DFT results

## Si [Fd-3m], interstitial Ag at the perfect screw dislocation, Burgers vector 1/2⟨110⟩, line along ⟨110⟩, core structure: glide set, reconstructed with a double period, one defect per 15.4 Å of line
r2SCAN results
remark: this method missed its lab check; the clean core has a lower form, which was corrected for
binding energy to the dislocation in charge state +1 (positive = attractive): 1.49 eV

## the reaction IrCl(CO)3* → IrCl(CO)2* + CO* on Si-terminated IrSi(011) (axes b < a < c) precovered with 19.1 Ir per nm², 1.57 nm² cell
rev-vdW-DF2 results
remark: this method missed its lab check on clean surfaces' barriers; an adsorbed state may be short-lived; it may split as it lands
activation energy (E_a) relative to the adsorbed reactant state: 0.05 eV

## 2H-MoS2 [P63/mmc], vacancy on the S sublattice, total magnetic moment 0 μB for q = 0 and 1 μB for q = -1
r2SCAN results
remark: may be a broken-symmetry spin state; from an extrapolated curve; such barriers missed their lab check, and real ones can be far lower
height of the crossing point above the initial-state minimum in the configuration coordinate diagram, electron capture at q = 0: 0.26 eV

## a-InGaZnO (In:Ga:Zn = 10:1:1), O atom (bonded to 3 In and 1 Zn at 1.89 to 2.37 Å), quenched structure 7, no defects
r2SCAN with semicore states results
remark: such values missed their lab check; a learned potential made the glass
oxygen-17 quadrupolar coupling C_Q: 2.47 MHz

## Si(GeH3)3-H cluster modelling SiGe, with its Si-H bond oxidized by H2O2 + NH3 in aqueous solution, 3 more explicit waters, c(etchant) = 1 mol/L, etchant preassembled, oxidation in multiple steps
LC-ωPBE-D3(BJ)/SMD//B3LYP-D4 results
remark: this method missed its lab check
Gibbs energy change ΔG for forming the prereaction complex from the separated reactants at 25 °C: 24.3 kJ mol⁻¹
free energy of the Si–O bond-forming transition state TS1 relative to the isolated reactants at 25 °C: 71.6 kJ mol⁻¹
free energy ΔG of the reaction intermediate referenced to infinitely separated reactants (adduct, 25 °C): 63.1 kJ mol⁻¹
ΔG‡ of TS2 for H transfer with O–H formation, Si–H cleavage and O–O cleavage at 25 °C, measured from the separated reactants: 145.4 kJ mol⁻¹
Gibbs free energy change from the separated reactants to the product complex at 25 °C: -381.3 kJ mol⁻¹

## wurtzite AlN [P63mc], pair made of substitutional Ga on the Al site and substitutional Zn on the Al site, charge 0, spin 1/2, about Cs symmetry, nucleus: Ga with 4 N at 1.94 to 1.95 Å, part of the defect, 4.9 Å from the atom with the most spin
HSE06 results
remark: the isotropic part lacks core polarization
Fermi contact term for ⁶⁹Ga: -11.4 MHz
anisotropic part (A∥ − a_iso)/2 of the ⁶⁹Ga hyperfine interaction: 3.09 MHz

## Hf in place of one N atom 0.8 Å below the N-terminated ε-TaN(10-11) surface, Hf relaxes off the site
RPBE on rescaled rev-vdW-DF2 geometries results
remark: the same calculation in rev-vdW-DF2 missed its lab check on pure metals
substitutional formation energy of Hf on the N site relative to bulk Hf and NH3(g) − 3/2 H2: 1.70 eV

## amorphous In-Zn oxide (In:Zn = 1:2), O atom (bonded to 2 In and 2 Zn; 2.86 Å from the defect) at an O vacancy holding two H (charge 0; as two H on metals; the missing O was bonded to 2 In and 2 Zn; nearest metals In at 2.1 Å, Zn at 2.2 Å, Zn at 2.4 Å, In at 2.8 Å and Zn at 3.0 Å)
r2SCAN results
remark: such values missed their lab check; a learned potential made the glass; includes a lasting rearrangement of the glass; the sign means little, as η is near 1
oxygen-17 quadrupolar coupling C_Q: 1.92 MHz
asymmetry η_Q of the quadrupole coupling tensor: 0.90

## the reaction CH3CH2I* → C2H5* + I* on Ir(111) precovered with 3.1 acac per nm², 1.61 nm² cell, acac: acetylacetonate
rev-vdW-DF2 results
remark: this method missed its lab check on clean surfaces' barriers; the layer has a lower arrangement that the search missed; the layer rearranges into a higher form than its reference, and a lower one may exist; the search may have missed a lower arrangement of the layer; it binds differently on the clean surface; the clean surface's cell may differ in width; further bonds break past the saddle
E_TS(covered) − E_TS(clean), both relative to the gas phase: 1.43 eV

## 4H-CSi, pair made of substitutional Al on the Si site and substitutional Sc on the Si site, 4H polytype, charge -1, spin 1/2, on the hexagonal site of Si and the quasi-cubic site of Si, about Cs symmetry, nucleus: Si with 4 C at 1.85 to 1.91 Å, 3.36 Å from the atom with the most spin, mean of 2 alike
r2SCAN on HSE06 geometries results
spin density integrated over the atom's Voronoi cell: -0.001 electrons

## freestanding (101)-oriented HfO2 thin film 8 cation layers thick, cut from the ferroelectric orthorhombic Pca2_1 phase, polar direction c, strained -1.5% along both in-plane directions, no surface passivation
r2SCAN+rVV10 results
remark: not checked against measurements; it may have no barrier to the lower form; only metastable
distance between cation planes 7 and 8, counting from the positively polarised side: 1.656 Å

## bare Re(0001), ordered monolayer of the carboxylic acid C9H18O2 (R-COOH → RCOO* + ½ H2, R = octyl), 4.36 molecules per nm², 2 per cell
r2SCAN+rVV10 on rev-vdW-DF2 geometries results
remark: this kind of calculation missed its lab check; such changes were mostly too negative
work function shift ΔΦ on coating: -1.91 eV

## Cu [Fm-3m], interstitial He at the 1/2⟨110⟩ 60° dislocation, Burgers vector 1/2⟨110⟩, line along ⟨110⟩, glide plane (111), one defect per 7.6 Å of line
PBEsol results
distance between He and its closest neighboring atom in the bulk: 1.80 Å
net charge on the helium atom from Löwdin population analysis, in the bulk: 0.08 e

## the gas-phase abstraction Al(CH3CH(CH3)O)(CH3)2 + NH2 → Al(CH3C(CH3)O)(CH3)2 + NH3
ωB97X-D3(BJ) results
length of the reacting C–H bond in the first reactant: 1.11 Å
C–H Mayer bond order in the first reactant (reacting bond): 0.92
q_Hirshfeld(Al) in the first reactant: 0.61 e
net atomic charge on the first reactant's reaction-site C from Hirshfeld population analysis: 0.03 e

## amorphous oxide of In and Ga in the atomic ratio 3:1, In atom (bonded to 6 O at 2.05 to 2.34 Å), quenched structure 6, no defects
LAK on r2SCAN geometries results
remark: such values missed their lab check, which had only other elements; a learned potential made the glass
¹¹⁵In NMR quadrupolar coupling parameter C_Q: -253 MHz

## tetragonal NTi2 [P42/mnm], anti-rutile-type structure
PBEsol results
unit cell dimension a: 4.903 Å
unit cell dimension c: 3.003 Å
experiment: a = 4.94, c = 3.03 Å (ε, tetragonal)

## cubic RuTi [Pm-3m], vacancy-assisted Re migration, Ti sublattice, paired with V_Ti, rich limits at the elemental references or the onset of spontaneous vacancy formation, other compounds not considered
PBEsol on r2SCAN geometries results
remark: the same calculation in r2SCAN missed its lab check; may not be converged with the cell's size; diffusion in real samples may be far faster
Ru-rich activation energy for diffusion via equilibrium vacancies: 5.67 eV
Ti-rich activation energy for diffusion via equilibrium vacancies: 7.18 eV

## ferroelectric Pca2_1 Hf0.5Zr0.5O2(001) film sandwiched between Ti-terminated TiN(111) electrodes under short-circuit conditions, 8-cation-plane film, ordered alloy, TiN (rock salt) strained in-plane to the film, abrupt interfaces, single domain, P referenced to cubic fluorite, Ta replacing the metal in the electrode's interfacial plane at the top interface, P pointing away from the top interface
TASK on r2SCAN+rVV10 geometries results
remark: not checked against measurements; the film became distorted at an interface
E_⊥ in the film (normal to the film plane, negative if opposing P): -4.1 MV/cm

## amorphous oxide of Ga and Zn in the atomic ratio 1:2, O atom (bonded to 2 Ga and 2 Zn; 3.19 Å from the defect) at interstitial H (charge -1; as a hydroxyl; nearest metals Zn at 2.2 Å, Zn at 2.4 Å, Zn at 2.4 Å, Zn at 2.4 Å and Zn at 2.7 Å)
r2SCAN results
remark: such values missed their lab check; a learned potential made the glass; metals trap two of the electrons, and in HSE06 such forms are almost never as stable as charge +1; includes a lasting rearrangement of the glass; the sign means little, as η is near 1
oxygen-17 quadrupolar coupling C_Q: -3.43 MHz
asymmetry η_Q of the quadrupole coupling tensor: 0.94

## the reaction CH3CH(CH3)OH* → CH3CH(CH2)OH* + H* on Rh(111) precovered with 3.0 CH2CHCH2 per nm², 1.01 nm² cell
rev-vdW-DF2 results
d_TS(C-H), breaking bond: 1.53 Å
ν‡ (magnitude of the imaginary frequency, fixed slab): 951 cm⁻¹
net atomic Bader charges summed over the adsorbate in the transition state: -0.10 e
change in forward activation energy on including zero-point energy: -0.17 eV

## outward diffusion of F at the Al-terminated Al3Ti(110) surface, the most weakly bound atom of an adsorbed layer of 5.7 F atoms/nm² (4 per cell), with the others left on the surface, from its most stable site up to 2.15 Å deep to that on the surface
rev-vdW-DF2 + harmonic transition-state theory results
remark: not checked against measurements; a lower route may have been missed
log₁₀ k (T = 200 °C, k in s⁻¹): 0.0
log₁₀ k (T = 300 °C, k in s⁻¹): 2.2
log₁₀ k (T = 400 °C, k in s⁻¹): 3.7

## hexagonal CW [P-6m2], WC prototype, relaxed (0001)[1-100] shear at constant hydrostatic pressure P = −2 GPa, stress and strain referenced to the unsheared state at that pressure
r2SCAN results
strain enthalpy ΔH at shear strain γ = 1.4%: 2.0 meV atom⁻¹
strain enthalpy ΔH at shear strain γ = 3.5%: 12.4 meV atom⁻¹
strain enthalpy ΔH at shear strain γ = 7%: 49.1 meV atom⁻¹
strain enthalpy ΔH at shear strain γ = 10.5%: 107.4 meV atom⁻¹
strain enthalpy ΔH at shear strain γ = 12.2%: 143.2 meV atom⁻¹
strain enthalpy ΔH at shear strain γ = 14%: 181.9 meV atom⁻¹

## cubic O3Y2 [Ia-3], substitutional Ge on the Y site, charge 0, spin 1/2, on the Y site with 6 O at a mean 2.28 Å, about C3 symmetry, nucleus: Y with 6 O at 2.24 to 2.35 Å, 3.79 Å from the atom with the most spin, mean of 3 alike
DD-PBE0 on HSE06 geometries results
remark: this charge is never the stable one
spin density integrated over the atom's Voronoi cell: 0.005 electrons

## bare monoclinic-phase ZrO2 (-111) substrate, C atom (in C6H18N3Zr; bonded to 3 H and N; C-N 1.46 Å) of reacted Zr(NMe2)4 (split into C6H18N3Zr (on O and Zr) and C2H6N (on Zr)), at a coverage of 0.75/nm²
HSE06 ΔSCF on r2SCAN+rVV10 geometries results
remark: not checked against measurements; other products may be lower
ΔE_B(C 1s) referenced to the mean of 8 C atoms bonded to 3 H and N in gas-phase TDMAZ: -0.93 eV